Computed values

ZnGa2TeSe3 in P1 by r²SCAN and r²SCAN+rVV10 → static dielectric constant 10.4
pyrite-type CdS2 by r2SCAN → static dielectric constant 13.0
B1 strontium telluride by r²SCAN and r²SCAN+rVV10 → static dielectric constant 10.2
Ag2CrS2F in P-3m1, trigonal by r²SCAN and PBEsol+U → static dielectric constant 23.5
germanium diiodide in R-3m, rhombohedral by r²SCAN and r²SCAN+rVV10 → static dielectric constant 37.6
Eu2Sn2O7 in Fd-3m by r²SCAN and HSE06 → static dielectric constant 13.9
Ge3F8 in P21/c by r²SCAN and r²SCAN+rVV10 → static dielectric constant 19.2
Sr9As4S15 in R3m, rhombohedral by r²SCAN and r²SCAN+rVV10 → static dielectric constant 10.1